formula  space group  case  functional  remark  electronic DOS in a window of about ±0.2 eV centered on the Fermi energy [states/eV per atom]
VPt8  -  (110) film, about 12 Å thick  r2SCAN  -  1.031
intermetallic V₂Mo₅  #12  (001) surface plane, t_film = 13.6 Å  HISS  -  0.491
titanium molybdenum nitride (TiMoN)  #109  (110) surface plane, t_film = 7.4 Å  PBEsol  -  0.839
intermetallic NbRuRhAl  -  (110) surface slab, ~8 Å thick  LDA  -  0.620
hexagonal terbium(III) oxide  -  (101̄1) surface plane, t_film = 8.3 Å  PBEsol  doubtful  2.561
intermetallic Ta₈Ru  #139  (110) surface plane, t_film = 13.8 Å  HISS  -  0.651
potassium trifluoroargentate(II) (KAgF₃)  #62  (001) surface plane, t_film = 12.0 Å  r2SCAN+SOC  -  0.240
intermetallic Zr₄NiBi₂  #140  (101) surface plane, t_film = 6.9 Å  PBEsol  -  1.149
intermetallic Ti₅CuAl₄  #123  -  LDA  -  0.888
AsMoP  #12  (110) surface plane, t_film = 11.8 Å  HSE06  -  0.318
La3NiSi3  Imm2  (010) surface, 8.7 Å film  PBEsol  -  1.023
titanium rhodium arsenide (TiRhAs)  -  (110) surface slab, thickness: approx. 8 Å, indexing: ordered cell, substitution: Bi for outermost As  WC  -  0.484